Simulation summary

Formula & Case & Functional & Remark & Result \\
\hline
IrH(PF$_3$)$_4$ + SiH$_2$ → Ir(SiH$_3$)(PF$_3$)$_4$ (insertion, gas phase) & - & PBE0-D3(BJ) on a saddle from the learned potential OrbMol-v2 & not checked against measurements; DFT didn't confirm this saddle & transition-state electronic energy relative to the separated reactants (singlet path) 17.8 kJ/mol \\
gas-phase ligand-exchange reaction MoH$_2$Cl$_2$ + SiH$_4$ → MoH$_3$Cl + SiH$_3$Cl & - & ωB97M-V on a saddle from the learned potential OrbMol-v2 & not checked against measurements; DFT didn't confirm this saddle & transition-state electronic energy relative to the separated reactants (triplet path) 50.9 kJ/mol \\
gas-phase silylation NbCp(CO)4 + SiH4 → Nb(SiH3)(CO)4 + CpH & - & PBE0-D3(BJ) on a saddle from the learned potential OrbMol-v2 & not checked against measurements; DFT didn't confirm this saddle & transition-state electronic energy relative to the separated reactants (singlet path) 291.8 kJ/mol \\
the gas-phase protolysis NbH3Cp2 + HCl → NbH3CpCl + CpH & - & ωB97M-V on a saddle from the learned potential OrbMol-v2 & not checked against measurements; DFT didn't confirm this saddle & transition-state electronic energy relative to the separated reactants (singlet path) 170.0 kJ/mol \\
gas-phase reaction Ta(NH$_2$)$_3$Br$_2$ + NH$_3$ → Ta(NH$_2$)$_4$Br + HBr & - & PW6B95-D3(BJ) on a saddle from the learned potential OrbMol-v2 & not checked against measurements; DFT didn't confirm this saddle & transition-state electronic energy relative to the separated reactants (singlet path) 47.9 kJ/mol \\
the gas-phase oxidative addition Rh(EtCp) + GeH4 → RhH(EtCp)(GeH3) & - & PW6B95-D3(BJ) on a saddle from the learned potential OrbMol-v2 & not checked against measurements; DFT didn't confirm this saddle & transition-state electronic energy relative to the separated reactants (triplet path, step 2 of 2) -102.2 kJ/mol \\
the gas-phase reaction Ti(N(CH3)2)4 + SiH3NHSiH3 → Ti(N(SiH3)2)(N(CH3)2)3 + HN(CH3)2 & second reactant: a molecular model of an imide bridge; surface modeled: silicon nitride & PW6B95-D3(BJ) on a saddle from the learned potential OrbMol-v2 & not checked against measurements; DFT didn't confirm this saddle & transition-state electronic energy relative to the separated reactants (singlet path, step 1 of 2) 15.8 kJ/mol \\
gas-phase ligand exchange Ni(CH2CHCH2)Cp + Ga(CH3)3 → Ni(CH3)Cp + Ga(CH2CHCH2)(CH3)2 & - & r²SCAN-D4 on a saddle from the learned potential OrbMol-v2 & not checked against measurements; DFT didn't confirm this saddle & transition-state electronic energy relative to the separated reactants (singlet path, step 1 of 2) 40.7 kJ/mol \\